## Sr2Al2O5 (Ima2)
DFT-r2SCAN results
nearest neighbours (Al–O): 1.75 Å
nearest neighbours (Sr–O): 2.48 Å

## BaMg2F7 (barium magnesium fluoride) (Cmmm)
DFT-r2SCAN results
remark: has imaginary modes
most imaginary phonon frequency: -207 cm-1
highest phonon frequency: 591 cm-1
highest longitudinal phonon frequency at gamma: 591 cm-1

## Ba2Mn2Sb2O (P63/mmc)
r2SCAN+rVV10 results
rms displacement at 298 K (O, c): 0.089 Å
rms displacement at 298 K (O, perpendicular to c): 0.105 Å

## Ca3PN (Pm-3m), holes
r2SCAN with spin–orbit coupling results
highest power factor over relaxation time (300 K): 7.0 ×10¹⁰ W/(m K² s)
highest power factor over relaxation time (600 K): 19 ×10¹⁰ W/(m K² s)
highest power factor over relaxation time (900 K): 34 ×10¹⁰ W/(m K² s)